DFT results

formula, symmetry, case, method, remark, result, experiment
In3Al3As4Sb2, P2, "Zn substituting for In (next to 2 As and 2 Sb), 1 in 6", r2SCAN+D4, -, substitution energy E_sub 0.60 eV, -
AlB6P5As2, Cm, -, GFN1-xTB (tight binding), -, DOS within ~0.4 eV of EF 0.163 states/eV per atom, -
intermetallic WPd3Cu2, No. 123, "(110) surface plane, 3.9 Å thin film", HSE06 hybrid DFT, -, work function 4.67 eV, -
intermetallic Au2In3, No. 194, "(0001) surface plane, 6.6 Å thin film", r2SCAN meta-GGA, "doubtful: the k-mesh, or the interpolation on it, may be too coarse", work function 3.85 eV, -
ZrNi2Si2, Fmmm, -, LAK, -, DOS within ~0.4 eV of EF 0.582 states/eV per atom, -
Ta4Rh5, -, "(100) film, about 8 Å thick ({110} on the underlying cubic axes), with Co for the outermost Rh", HSE06 hybrid DFT, -, computed bandgap energy 0.00 eV, -
C, No. 191, "B_C, 1 out of 36", r2SCAN+rVV10, -, a 2.468 angstrom; cell parameter along the c axis 3.498 angstrom; avg. dopant–NN distance (3 neighbors) 1.479 angstrom; volume change per atom 0.935 %, -
Ba2OHI, No. 12, "(100) surface plane, 12.2 Å thin film", HISS, -, E_vac − E_CBM 1.23 eV, -
intermetallic Mg4YCu2, No. 166, "(10-11) surface plane, 4.1 Å thin film", r2SCAN meta-GGA, -, E_surf 1.07 J/m², -
Ta6VC7 (tantalum vanadium carbide), No. 166, "W_Ta (site 1 of 3), with 5.56% tungsten", r2SCAN meta-GGA, -, DOS within ~0.4 eV of EF 0.350 states/eV per atom, -
SrAuBi, P63mc, "neutral Au vacancy, 24-atom cell, from the pure elements", DFT-LDA, doubtful: it includes the strain energy of another functional's geometry, formation enthalpy 0.81 eV, -
ScMnSi, P4/nmm, "(100) surface, 9.4 Å film", GGA-PBEsol, -, E_surf 2.13 J/m², -
L21 TiCo2Al, -, "Cu_Co, 1 out of 16", GGA-PBEsol, -, DOS within ~0.4 eV of EF 0.591 states/eV per atom; spin polarization near the Fermi level 26.24 %; M_tot per cell 5.978 μB; maximum atom-resolved spin moment 0.686 μB, -
La2NiPtO6 (lanthanum nickel platinum oxide), No. 14, "(010) surface plane, 8.5 Å thin film", MACE-MPA-0 (machine-learned potential), -, E_surf 1.17 J/m², -
Sn5GeSe6, No. 12, "(010) surface plane, 18.7 Å thin film", GGA-PBEsol, -, E_surf 0.36 J/m², -
rock-salt AlP, -, -, GGA-PBEsol, -, computed bandgap energy 0.00 eV, "AlP (zincblende, F-43m): band gap 2.52 eV (300 K, indirect)"
AgIn4AlTe8 (silver indium aluminum telluride), No. 111, -, HSE06 hybrid DFT, -, computed largest spacing between adjacent energy levels near the Fermi level 1.193 eV; computed E_gap (HOMO-LUMO) 1.193 eV, -
Sc5Ga2N7 (scandium gallium nitride), No. 12, "V_N[0] (site 4 of 4), supercell size: 42 atoms", r2SCAN meta-GGA, -, computed largest spacing between adjacent energy levels near the Fermi level 0.499 eV; computed E_gap (HOMO-LUMO) 0.000 eV, -
Ti3GaC (titanium gallium carbide), No. 65, "Ti_i[0], 30-atom supercell, referenced to the pure elements", BEEF-vdW, doubtful: it includes the strain energy of another functional's geometry, formation enthalpy 2.51 eV, -
TaNb2Ge6 (tantalum niobium germanide), No. 21, "Zr_Ta, 1 out of 4", GGA-PBEsol, -, substitution energy E_sub -0.96 eV, -
ordered In0.875Ga0.125As0.75Sb0.25, No. 6, "O_i[0], supercell size: 32 atoms", SCAN0, doubtful, computed largest spacing between adjacent energy levels near the Fermi level 0.648 eV; computed E_gap (HOMO-LUMO) 0.648 eV, -
NiOsAl4B4 (nickel osmium aluminum boride), No. 83, -, DFT-LDA, doubtful: it includes the strain energy of another functional's geometry, mixing energy relative to NiAl2B2 and OsAl2B2 in the P4/mbm structure -2.307 meV per atom, -
AgZn2AlSe4 (silver zinc aluminum selenide), No. 42, -, DFT-LDA, -, computed bandgap energy 0.86 eV, -
intermetallic Be12Nb, No. 139, "V_Be[0] (12-fold site), 52-atom supercell, Nb-rich conditions", r2SCAN meta-GGA, -, formation enthalpy 1.55 eV, -
YZrHCl, No. 160, "Sc_Y, 1 out of 7", GGA-PBEsol, -, substitution energy E_sub -0.14 eV, -
ordered Hg0.5Zn0.5S, -, "(100)-oriented film, ~10 Å thick, indexed on the ordered crystal's axes, outermost S replaced by Te", r2SCAN-L, -, computed lowest direct bandgap 1.467 eV, -
RbLiBr2, P4/nmm, "(100) surface, 10.0 Å film", TASK, -, E_vac − E_VBM 6.64 eV, -
ZrPd6Sb, P4/mmm, -, r2SCAN+SOC, -, DOS within ~0.4 eV of EF 0.415 states/eV per atom, -
TiTe (titanium telluride), No. 129, "Ti_i[0], supercell size: 32 atoms", HSE06+D3(BJ), -, DOS within ~0.4 eV of EF 0.510 states/eV per atom, -
ordered In0.2Al0.8As0.8Sb0.2, No. 160, -, GGA-PBEsol, -, mean atomic volume 25.1 A^3/atom, -
intermetallic NiFe, No. 141, "(001) surface plane, 12.4 Å thin film", GGA-PBEsol, -, maximum atom-resolved spin moment 2.955 μB, -
inverse spinel CuGa2O4, No. 74, "Si_Ga (4-fold site), 1 out of 8", GGA-PBEsol, -, M_tot per cell 3 μB; maximum atom-resolved spin moment 0.539 μB, -